At the DFT (r2SCAN) level, the (11-1) surface of CaMg15Cd8Te8Se16 in P1 shows a γ_surf of 0.38 J m⁻².
At the r²SCAN+rVV10 level, BaSe2S in #113 shows a mean atomic volume of 27.4 Å³ per atom.
At the DFT (r2SCAN) level, a (010)-oriented intermetallic Zr7Pt10 surface in #64 shows a γ_surf of 1.86 J m⁻².
According to the study of adsorption in HSE06 (starting from r²SCAN's structures), a (102)-oriented intermetallic WRh2Zn surface in #123 has a H adsorption energy (HSE06) of -0.95 eV, an adsorption energy E_ads of CO calculated with the HSE06 hybrid functional of -2.082 eV and a HSE06 adsorption energy difference E_ads(H) − E_ads(CO) of 1.14 eV.
At the DFT (r2SCAN) level, Ca2Fe2O7 (calcium iron oxide) in #227 shows a shear modulus μ of 99 GPa and a Young's modulus of 247 GPa.
According to DFT (r2SCAN), MgZn7O8 (magnesium zinc oxide) in #156 has a mean atomic volume of 11.8 Å³ per atom.
At the r²SCAN+rVV10 level, Ca2GaSnN (calcium gallium tin nitride) in #11 shows a shear modulus μ of 35 GPa and a Young's modulus of 87 GPa.
According to DFT (r2SCAN), Hf4CN3 in R-3m has an elongation of the Wulff polyhedron of 1, a flatness of the Wulff construction of 1.014, a weighted surface energy of the Wulff shape of 1.78 J m⁻², a 5 nm particle formation energy of -1.531 eV per atom and a sphericity of the equilibrium crystal shape of 0.83.
At the r²SCAN+rVV10 level, the (001) surface plane of Ba2In5P5 (barium indium phosphide) in #62 shows a γ_surf of 0.79 J m⁻².
According to DFT (r2SCAN), the (210) surface plane of Ta2Ge (tantalum germanide) in #62 has a work function Φ of 4.47 eV.
According to DFT (r2SCAN), the dilute limit of Ga doping in Ti6CN in #163 has a solution energy of Ga relative to its pure element of 0.87 eV, an E_sol(Ga) at the solubility limit of 2.40 eV and a volume change per Ga solute atom of 12.8 Å3.
According to the study of a defect (r²SCAN+rVV10, against HSE06's band edges), Bi on Te's site in HgBeTe2 in I-42d has a defect formation energy (DFE) with EF at the center of the band gap, under defect-favoring growth conditions of 1.21 eV.